Compound; Space group; Case; observed; Functional; Remark; Result
Zn2PN3; Cmc21; selenium replacing phosphorus, 1 in every 6 substituted; -; DFT (r2SCAN); -; "total spin magnetic moment of the cell 1 μB; maximum spin magnetic moment on a single atom 0.384 μB"
Ge5Si2C; Cmm2; neutral silicon-site vacancy, 32 atoms per supercell; -; hybrid DFT (HSE06); -; density of states within about 0.4 eV of the Fermi energy 0.170 states/eV per atom
BiMnCa2O6; C2/m; -; -; hybrid DFT (HSE06); not the ground state; total magnetic moment per atom 0.4 μ_B/atom
Au4Ni(110) surface; I4/m; 8.9 Å thick film; -; DFT (r2SCAN); -; surface energy 1.2 J/m²
SrBi2O6; P-31m; -; optical gap = 2.0 eV (diffuse reflectance); DFT (r2SCAN); -; calculated E_g 1.7 eV
VNbF6; Fm-3m; neutral fluorine interstitial, 32-atom supercell, elemental reference states; -; DFT (r2SCAN); "not the ground state; doubtful: the run may have ended in a false, metastable or unconverged electronic or spin state"; energy of formation -2.1 eV
Cd2GeAs4; Pnma; antimony replacing cadmium, 1 in every 8 substituted; -; mBEEF; -; calculated occupied-unoccupied gap 0.000 eV
LiAlH4; I41/a; (001) surface, 13.0 Å film; -; hybrid DFT (HSE06); -; IP 7.2 eV
Tl2Se2O5; P1; neutral Tl vacancy (5-fold site), 27-atom cell; -; DFT (PBEsol); doubtful; "total spin magnetic moment of the cell 0.333 μB; maximum spin magnetic moment on a single atom 0.080 μB"
Sn2Co4ScGe4(001) surface; I-42m; 12.4 Å thick film; -; hybrid DFT (HSE06); doubtful: it includes the strain energy of another functional's geometry; surface energy 1.5 J/m²
Ni6Zn2C; Fm-3m; neutral Ni vacancy, 36-atom cell, from the pure elements; -; DFT (PBEsol); -; energy of formation 1.8 eV
CuNiCo(100) surface; P4/nmm; 6.2 Å thick film; -; SCAN+rVV10; -; WF 4.6 eV